{"compound": "trigonal GaY2N3", "space_group": "No. 156", "method": "PBE+SOC", "calculated band gap [eV]": 1.01}
{"compound": "monoclinic Si2GeC", "space_group": "No. 8", "system": "pressure: 4 GPa", "method": "PBEsol", "lattice constant a [Å]": 12.45, "lattice constant b [Å]": 3.387, "lattice constant c [Å]": 6.095, "density [g/cm³]": 4.016, "mean distance to the nearest neighbour [Å]": 2.018, "shortest distance from Ge to its first shell of neighbours [Å]": 2.265}
{"compound": "cubic NiIrTi2", "space_group": "No. 225", "method": "PBEsol", "volume [Å³/atom]": 13.9}
{"compound": "AuHgPbAs2", "space_group": "Cm", "method": "PET-MAD-S 1.6 (machine-learned potential)", "lowest optical phonon at the zone centre (negative if imaginary) [cm⁻¹]": 13.03}
{"compound": "hexagonal ordered Ti2In0.5Al0.5C", "space_group": "No. 187", "method": "PBEsol", "formation energy [eV/atom]": -0.75}
{"compound": "rhombohedral NbZrO4", "space_group": "No. 166", "method": "MACE-MPA-0 (machine-learned potential)", "remark": "without LO-TO splitting", "highest zone-center phonon frequency [cm-1]": 505}
{"compound": "orthorhombic Ge3SSe2", "space_group": "No. 71", "method": "PET-OMat-S (machine-learned potential)", "remark": "without LO-TO splitting", "highest zone-center phonon frequency [cm-1]": 171}
{"compound": "orthorhombic ordered Ta1.5Nb0.5O5", "space_group": "No. 25", "system": "+3% uniaxial strain parallel to [001]", "method": "PBE", "hole mass (harmonic mean over directions) [m_e]": 1.942, "energy relative to the unstrained cell [meV/atom]": 8.874, "uniaxial stress, positive in tension [GPa]": 7.166}
{"compound": "YInAl2N4", "space_group": "P2/m", "method": "SevenNet-l3i5 (machine-learned potential)", "formation energy [eV/atom]": -0.82}
{"compound": "trigonal PbSiC2", "space_group": "No. 156", "system": "under biaxial strain of -2% in the (0001) plane", "method": "PBE", "volume [Å³/atom]": 13.9}
{"compound": "tetragonal TeMoO6", "space_group": "No. 127", "method": "LDA", "remark": "doubtful", "hole mass (harmonic mean over directions) [m_e]": 1.618}
{"compound": "HfTi3O8", "space_group": "P2/c", "system": "P2/c order with 25% unlike pairs", "method": "PBEsol", "volume [Å³/atom]": 12.0}